DFT results

Ca5Bi2O5 (space group P4/mmm)
functional: rev-vdW-DF2
density: 5.51 g/cm³
energy above competing phases: 89 meV/atom
states at Fermi level: 0.11 per eV per atom

VMnCo2Sb2 (space group P-4m2)
functional: r²SCAN
shear modulus: 68 GPa
Young's modulus: 174 GPa

Bi4MgS7 (space group P-3m1)
functional: r²SCAN+rVV10
net moment: 0.00 μB per atom

AgGaGe2P4 (101) surface (space group I-42m, #121)
functional: r²SCAN
remark: may be polar
surface energy: 0.78 J/m²

LuWB4 (space group Pbam, #55)
functional: r²SCAN with the gap of HSE06, with independent particles
film's extinction coefficient k at 248 nm: 2.00
film's refractive index n at 248 nm: 2.69

LiAg3In4Te8 (space group P-4, #81)
functional: r²SCAN
bulk modulus: 37 GPa

Mg4ZrN4 (space group P-1)
functional: r²SCAN, Reuss's bound at 300 K
Reuss bulk modulus at 300 K by r2SCAN: 107.8 GPa

lanthanum sesquioxide (space group R-3c, #167)
functional: HSE
energy of formation: -3.47 eV per atom
lab value: La2O3 (A-type hexagonal, P-3m1): formation enthalpy = -1793.7 kJ/mol

YRu2 (space group Fd-3m, #227)
functional: r²SCAN
shear modulus: 30 GPa
Young's modulus: 86 GPa

TaC (space group P63/mmc)
functional: r²SCAN, intrinsic part, bands filled at 300 K
spin Hall conductivity in r2SCAN: -869 ħ/e S/cm
spin Hall conductivity in r2SCAN with the spin along its own flow: 42 ħ/e S/cm

BaHfN2 (space group P4/nmm, #129)
functional: r²SCAN
net moment: 0.00 μB per atom

nickel(II) dichromate (010) surface (space group P-1, #2)
functional: r²SCAN+U
ionization potential: 8.38 eV

BaWSiN4 (space group P6_3, #173), temperature: 300
functional: r²SCAN
lattice thermal conductivity along c at 300 K by the Boltzmann equation in r2SCAN: 2.90 W/(m K)

HgZnSe2 (space group I-42d, #122), temperature: 300
functional: Boltzmann equation in r²SCAN+rVV10
mean lattice thermal conductivity in r2SCAN with dispersion forces at 300 K: 0.87 W/(m K)
lattice thermal conductivity in its worst direction at 300 K by the Boltzmann equation in r2SCAN: 0.84 W/(m K)
ratio of the best direction's lattice thermal conductivity to the worst's at 300 K by the Boltzmann equation in r2SCAN: 1.11
mean width of the phonons, as a share of their frequency, at 300 K by the Boltzmann equation in r2SCAN: 4.81 %
share of the lattice thermal conductivity that is tunnelling between modes at 300 K by the Boltzmann equation in r2SCAN: 12.80 %

Nb2V4O9 (space group P-3c1)
functional: r²SCANh
theoretical band gap: 1.29 eV

Ge3Si (space group P-4m2, #115)
functional: r²SCAN
energy of formation: 0.01 eV per atom

Ba4SrGe2N6 (110) surface (space group Cc, #9)
functional: r²SCAN
surface energy: 0.69 J/m²

BaC2O5 (space group C2/c)
functional: HSE
energy of formation: -1.93 eV per atom

lithium vanadium disulfide (space group R3m, #160), temperature: 300
functional: Boltzmann equation in r²SCAN
mean width of the phonons, as a share of their frequency, in r2SCAN at 300 K: 1.6 %
share of the lattice thermal conductivity that is tunnelling between modes at 300 K by the Boltzmann equation in r2SCAN: 1.78 %

KGeSb (space group R-3m, #166)
functional: HSE
theoretical least direct gap: 0.84 eV

Sc3ZnB4 (space group P-6m2, #187)
functional: r²SCAN
net moment: 0.00 μB per atom

AgCu2Cd2V3O12 (space group I4_1/a, #88), temperature: 300
functional: Boltzmann equation in r²SCAN
remark: without scattering by spins
mean lattice thermal conductivity at 300 K by the Boltzmann equation in r2SCAN: 1.14 W/(m K)
lattice thermal conductivity in its worst direction at 300 K by the Boltzmann equation in r2SCAN: 0.90 W/(m K)
ratio of the best direction's lattice thermal conductivity to the worst's at 300 K by the Boltzmann equation in r2SCAN: 1.40

rubidium auride (space group Fm-3m, #225)
functional: HSE
theoretical band gap: 2.56 eV

CuAlSi2As4 (space group I-4, #82)
functional: r²SCAN
density: 4.40 g/cm³
energy above competing phases: -5 meV/atom
cohesive energy: 3.78 eV/atom

Cs2KBa2W2O8(AsO4) (space group P-1, #2)
functional: r²SCAN0
theoretical band gap: 6.46 eV

TiTa5Re4 (space group P4/mmm, #123), spin-orbit: if heavy
functional: Ziman's formula (on r²SCAN's electron-phonon coupling, with PBEsol's spin-orbit correction)
rise of the phonon-limited resistivity with temperature at 300 K in r2SCAN, with any correction for spin-orbit coupling: 0.371 % per K

NaNi2O4 (space group Imma, #74)
functional: Boltzmann equation in r²SCAN+U
share of the lattice thermal conductivity that is tunnelling between modes at 300 K by the Boltzmann equation in r2SCAN+U: 6.40 %
mean width of the phonons, as a share of their frequency, in r2SCAN+U at 300 K: 2.3 %

VB4 (space group Pnnm, #58)
functional: r²SCAN
volume: 7.8 Å³ per atom

NbTe2 (space group C2/m)
functional: r²SCAN
density: 7.00 g/cm³
energy above competing phases: 38 meV/atom
cohesive energy: 4.17 eV/atom
states at Fermi level: 0.53 per eV per atom
lab value: NbTe2 (hexagonal): density = 7.6 g/cm³ (298 K)

Ba2Sn (space group Fm-3m), (331) surface
functional: r²SCAN
surface energy: 0.43 J/m²

Li3(O2)2 (space group P-6m2, #187)
functional: HSE
theoretical band gap: 0.70 eV

Li3Nb3MoRu4Ge4 (space group R3m, #160), without spin polarization
functional: HSE
theoretical band gap: 0.60 eV